Within r2SCAN-D4//ωB97X-D3(BJ), gaseous VI2⁺ (triplet, cation of: vanadium diiodide) is found to have a relative electronic energy of the quintet state (triplet = 0) of 0.81 eV.
Within B2GP-PLYP-D3(BJ)//ωB97X-D3(BJ), gaseous Ru(NMe2)⁻ (triplet, anion of: (dimethylamido)ruthenium) is found to have a relative electronic energy of the quintet state (triplet = 0) of 0.00 eV.
gaseous TaEt (name: ethyltantalum) was studied in PBE0-D3(BJ)//ωB97X-D3(BJ), where its relative electronic energy of the quintet state (triplet = 0) equals 0.08 eV.
Within ωB97M-V//ωB97X-D3(BJ), gaseous RhO⁺ (triplet, cation of: rhodium monoxide) is found to have a relative electronic energy of the quintet state (triplet = 0) of 0.54 eV.
Within PBE0-D3(BJ)//ωB97X-D3(BJ), gaseous CrBr3⁺ (triplet, cation of: chromium tribromide) (remark: a ground state's spin is unsure) is found to have a relative electronic energy of the quintet state (triplet = 0) of 0.31 eV.
gaseous Ru(NH2)⁻ (triplet, anion of: amidoruthenium) was studied in ωB97M-V//ωB97X-D3(BJ) (remark: a ground state's spin is unsure; spin-contaminated), where its relative electronic energy of the quintet state (triplet = 0) equals 0.13 eV.
gaseous TaCl (name: tantalum monochloride) was studied in B2GP-PLYP-D3(BJ)//ωB97X-D3(BJ) (remark: a ground state's spin is unsure; spin-contaminated), where its relative electronic energy of the quintet state (triplet = 0) equals 0.18 eV.
Within B2GP-PLYP-D3(BJ)//ωB97X-D3(BJ), gaseous RhOBr (name: bromooxorhodium) is found to have a relative electronic energy of the quintet state (triplet = 0) of 0.80 eV.